Calculated properties

[Ziman's formula (on r2SCAN's electron-phonon coupling, with PBEsol's spin-orbit correction)] MoTa₃ in Cmmm: phonon-limited TCR at room temperature (r2SCAN, including any SOC correction) = 0.356 % per K
[linear response in r2SCAN] Hf₃Sc₂N₄ in P-3m1: EPC constant λ = 0.47
[HSE06] AsPO₅ in P2₁2₁2₁: theoretical VBM–CBM gap = 4.67 eV
[r²SCAN] GaEr₄S₂ in Cmcm: electrical resistivity due to phonon scattering at room temperature in the direction of highest conductivity, calculated with r²SCAN = 63.19 μΩ-cm
[MPB, on r2SCAN with the gap of HSE06] Sc₂Se₂S in C2/m: minimum pitch between two waveguides at 1310 nm = 1141 nm
[r²SCAN] Co₁₉Si₈B₄ in C2: heat of formation = -0.33 eV per atom
[Meep, on r2SCAN] PdRe₂Ti₃ in P4/mmm: WGP ER (λ = 248 nm) = 31.8 dB, 248 nm transmittance as a wire-grid polarizer = 55 %
[r²SCAN] InZr₂N in P6₃/mmc: 300 K resistivity of 8-nm-wide square nanowires from r2SCAN, corrected for spin-orbit interaction where applicable = 47.8 μΩ-cm, electron transport relaxation time τtr at room temperature (Drude model, r2SCAN, incl. any SOC correction) = 11.3 fs, ρph(77 K) from Ziman's formula (r2SCAN, with any SOC correction) = 3.95 μΩ-cm, bare plasma frequency from the r2SCAN functional, after any correction for spin-orbit effects = 3.74 eV, phonon-limited TCR at room temperature (r2SCAN, including any SOC correction) = 0.393 % per K, ρ_max/ρ_min over crystal directions = 1.14
[PBEsol] pyrite-type CdSe2 in Pa-3, temperature: 300: lattice thermal conductivity along the most conductive direction at room temperature from the Boltzmann transport equation with PBEsol = 1.34 W/mK, average lattice thermal conductivity of the isotopically pure crystal at room temperature (BTE, PBEsol) = 1.34 W/mK, four-phonon scattering fraction for heat-carrying phonons at room temperature (BTE, PBEsol) = 13.1 %, thermal-conductivity-weighted median phonon mean free path Λ50 at room temperature (Boltzmann transport, PBEsol) = 19.2 nm, a-axis lattice thermal conductivity at room temperature (BTE, PBEsol) = 1.34 W/mK, lattice thermal conductivity along the b axis at room temperature from the Boltzmann transport equation with PBEsol = 1.34 W/mK
[r²SCAN] Ti3Zn2Al2 in Cmmm: intermediate-to-maximum principal plasma frequency ratio = 0.71, solar absorptance of a flat surface = 42 %, T_vis (daylight, 200 nm thick film) = 0.00 %, localised surface plasmon Q factor (−ε1/ε2) for 555 nm light = 0.10, optical reflectivity at a wavelength of 555 nm = 54 %, difference in reflectivity between polarization directions at a wavelength of 555 nm = 3 points
[r²SCAN] Ru₅TaSc₄ in R-3m: bulk elastic modulus = 174 GPa
[r²SCAN] Cu₂Ca₅ in C2/c: magnetic moment per atom = 0.00 μB per atom